OFR2 gives Ga substituting for Al in MnAl12 (Im-3) (1 in 24) (remark: doubtful: it includes the strain energy of another functional's geometry) a substitutional energy of 0.09 eV.
MACE-MPA-0 (machine-learned potential) gives $\mathrm{As_{O}}$ (site 2 of 2) in red lead (Pb$_3$O$_4$) (sublattice concentration 1/16) a substitutional energy of 3.16 eV.
LDA predicts that Te substituting for As (next to 4 In) in In5Ga2P5As2 (Imm2) (1 in 4) (remark: doubtful: it includes the strain energy of another functional's geometry) has a substitutional energy of 0.84 eV.
r2SCAN predicts that $\mathrm{Ti_{Hf}}$ (15-fold site) in Hf$_5$AlSn$_2$ (#15) (sublattice concentration 1/20) has a substitutional energy of 0.23 eV.
r²SCAN+SOC gives $\mathrm{Zn_{Au}}$ in AuInSn (#186) (sublattice concentration 1/8) a substitutional energy of 0.65 eV.
PBEsol gives $\mathrm{Fe_{Mo}}$ in Ta$_2$Mo (#12) (sublattice concentration 1/12) a substitutional energy of 0.27 eV.
PET-OMat-S (machine-learned potential) predicts that Li substituting for Si in CsCl-type CoSi (Pm-3m) (1 in 16) has a substitutional energy of -1.06 eV.
SevenNet-l3i5 (machine-learned potential) gives $\mathrm{C_{O}}$ (next to 2 Sn) in La$_2$Sn$_2$O$_7$ (lanthanum stannate) (#227) (sublattice concentration 1/28) a substitutional energy of 7.68 eV.
HSE06 gives Lu substituting for Ti in Ti2Rh (I4/mmm) (1 in 18) a substitutional energy of 1.37 eV.
rMS-RPBEl predicts that Fe substituting for Pd in PdTe2 (P-3m1) (1 in 9) (remark: doubtful: it includes the strain energy of another functional's geometry) has a substitutional energy of 0.76 eV.
r2SCAN predicts that Al substituting for Si (site 1 of 4) in Ge5Si7 (P-4m2) (1 in 28) has a substitutional energy of 0.44 eV.
r²SCAN+D3(BJ) gives Sb substituting for Bi (site 2 of 2) in Sr3BiO6 (R-3) (1 in 4) a substitutional energy of -2.57 eV.
mBEEF gives W substituting for Zn (site 2 of 2) in Zn3V2O8 (Cmce) (1 in 6) (remark: doubtful: it includes the strain energy of another functional's geometry) a substitutional energy of 1.70 eV.
r2SCAN gives substitutional vanadium on the Cr site in hexagonal chromium disilicide (sublattice concentration 1/9) a substitutional energy of -0.52 eV.
HSE06 gives $\mathrm{In_{Si}}$ (site 2 of 3) in BaSi$_6$ (#63) (sublattice concentration 1/36) a substitutional energy of 0.24 eV.
MACE-MPA-0 (machine-learned potential) gives $\mathrm{Cl_{O}}$ in ZnAlNO (#26) (sublattice concentration 1/8) a substitutional energy of 3.65 eV.
SevenNet-l3i5 (machine-learned potential) gives $\mathrm{Cl_{O}}$ (site 3 of 3) in Sc$_3$NO$_3$ (#11) (sublattice concentration 1/12) a substitutional energy of 3.96 eV.
r2SCAN predicts that I substituting for Te (3-fold site) in RuFeTe4 (P2/m) (1 in 16) has a substitutional energy of 0.92 eV.
PBEsol predicts that $\mathrm{Fe_{Ru}}$ in BaNiRuGe$_2$ (#119) (sublattice concentration 1/5) has a substitutional energy of 0.46 eV.
MACE-MPA-0 (machine-learned potential) predicts that $\mathrm{Cd_{Li}}$ (13-fold site) in Li$_2$Sb (#159) (sublattice concentration 1/36) has a substitutional energy of 0.81 eV.
MACE-MPA-0 (machine-learned potential) predicts that Co substituting for Ir (site 2 of 3) in Y2FeIr4P3 (C222) (1 in 12) has a substitutional energy of 0.15 eV.
r²SCAN+SOC predicts that $\mathrm{Sn_{Te}}$ in wurtzite zinc telluride (sublattice concentration 1/18) (remark: doubtful: it includes the strain energy of another functional's geometry) has a substitutional energy of 2.90 eV.
mBEEF gives Ir substituting for Fe (site 1 of 2) in 6H-BaFeO3 (P63/mmc) (1 in 6) (remark: doubtful: it includes the strain energy of another functional's geometry) a substitutional energy of 2.63 eV.
OFR2 predicts that $\mathrm{In_{Mg}}$ in CaMgLaAg (#99) (sublattice concentration 1/8) (remark: doubtful: it includes the strain energy of another functional's geometry) has a substitutional energy of -1.00 eV.
PET-OMAD-S+D3(BJ) (machine-learned potential) gives Li substituting for Mg in CsRbMg2Bi2 (P4mm) (1 in 8) a substitutional energy of 0.17 eV.
PBEsol predicts that $\mathrm{Mn_{Fe}}$ in FeIrO$_4$ (#109) (sublattice concentration 1/4) has a substitutional energy of -1.14 eV.
LDA gives $\mathrm{Mg_{Bi}}$ (site 1 of 2) in Bi$_3$Se$_4$ (#166) (sublattice concentration 1/12) (remark: doubtful: it includes the strain energy of another functional's geometry) a substitutional energy of -2.07 eV.
MACE-MPA-0 (machine-learned potential) predicts that As substituting for Bi in NiBi2 (Pa-3) (1 in 16) has a substitutional energy of -0.16 eV.
r2SCAN predicts that $\mathrm{W_{Ga}}$ in α-gallia (sublattice concentration 1/16) has a substitutional energy of 3.02 eV.
r2SCAN gives $\mathrm{Ni_{Ag}}$ (8-fold site) in Mg$_5$Ag$_4$Cu (#123) (sublattice concentration 1/16) (remark: doubtful) a substitutional energy of 0.45 eV.
AM05 predicts that $\mathrm{O_{N}}$ (site 2 of 2) in Ga$_7$N$_2$P$_2$As$_3$ (#1) (sublattice concentration 1/4) (remark: doubtful: it includes the strain energy of another functional's geometry) has a substitutional energy of -1.60 eV.
PET-OMat-S (machine-learned potential) predicts that Pb substituting for Sn (6-fold site) in GdV6Sn6 (P6/mmm) (1 in 18) has a substitutional energy of 0.95 eV.